DFT results

We ran PBEsol on ZnIn2SnP4 (space group I-42m) (temperature: 300) and found that its c-axis lattice thermal conductivity at 300 K (BTE, PBEsol) is 38.53 W/m-K.

We ran PBEsol on Sc2TeS2 (space group Immm) (temperature: 300) and found that its c-axis lattice thermal conductivity at 300 K (BTE, PBEsol) is 3.05 W/m-K.

When KLi2P (space group Pmmn) (temperature: 300) is calculated with PBEsol, the c-axis lattice thermal conductivity at 300 K (BTE, PBEsol) is 1.54 W/m-K.

When chalcopyrite BeSiAs2 (space group I-42d) (temperature: 300) is calculated with PBEsol, the c-axis lattice thermal conductivity at 300 K (BTE, PBEsol) is 115.66 W/m-K.

We ran PBEsol on Ca3SnTe4 (space group P4/mmm) (temperature: 300) and found that its c-axis lattice thermal conductivity at 300 K (BTE, PBEsol) is 3.47 W/m-K.

We ran PBEsol on SrZnOTe (space group P6_3mc) (temperature: 300) and found that its c-axis lattice thermal conductivity at 300 K (BTE, PBEsol) is 1.96 W/m-K.

When Ga2Ge2S5 (space group Pna2_1) (temperature: 300) is calculated with PBEsol, the c-axis lattice thermal conductivity at 300 K (BTE, PBEsol) is 1.40 W/m-K.